First-principles data

r2SCAN meta-GGA run on trigonal Mg2ScO3 in P-3m1, no. 164 finished: volumetric mass density = 3.96 g/cm³, energy above the convex hull of competing phases = 149 meV per atom, cohesive energy of the solid = 5.61 eV atom⁻¹, electronic DOS g(EF) = 0.22 per eV per atom